DFT results

Q: What does r2SCAN+rVV10 give for Cs₂LaBiS₄ (P2/m, No. 10)?
A: The magnitude of CQ(Bi) is 35.8 MHz and the highest nuclear quadrupole resonance frequency of bismuth is 5.80 MHz.

Task: estimate the HSE06 result for KFeIrO₆ (C2, No. 5).
Answer: largest sphere-integrated Fe moment magnitude 3.22 μ_B, largest sphere-integrated Ir moment magnitude 0.67 μ_B and largest sphere-integrated O moment magnitude 0.11 μ_B

Task: estimate the r2SCAN result for SrCa₂RhIn (P4/mmm, No. 123).
Answer: Fermi-level density of states 0.50 per eV per atom

Q: What does r2SCAN give for Hf4Bi2SbAs (P-3m1)?
A: The mean ε2 over 800–2500 nm (interband only, no Drude term) is 34.